{"formula": "elementary step CH3C* + O* → CH2C* + OH* on Ir(100)", "xc": "harmonic transition-state theory on r2SCAN+rVV10//rev-vdW-DF2", "remark": "the same calculation in rev-vdW-DF2 missed its lab check on barriers", "log10 of the forward rate constant in s⁻¹ (200 °C, per site at unit coverages)": 2.7, "log10 of the forward rate constant in s⁻¹ (300 °C, per site at unit coverages)": 4.3, "log10 of the forward rate constant in s⁻¹ (400 °C, per site at unit coverages)": 5.4, "log10 of the backward rate constant in s⁻¹ (300 °C, per site at unit coverages)": 5.0}
{"formula": "MoO2(acac)2* → MoO(acac)2* + O* step on the (321) facet of Mo with a preadsorbed Si layer of 5.4 per nm²", "case": "1.67 nm² cell, acac: acetylacetonate", "xc": "harmonic transition-state theory on RPBE//rev-vdW-DF2", "remark": "may be too fast, as any rise to the separated fragments isn't counted", "log10 of the forward rate constant in s⁻¹ (200 °C)": 11.0, "log10 of the forward rate constant in s⁻¹ (300 °C)": 11.2, "log10 of the forward rate constant in s⁻¹ (400 °C)": 11.4, "log10 of the reaction probability per collision from the gas (300 °C)": 0.0}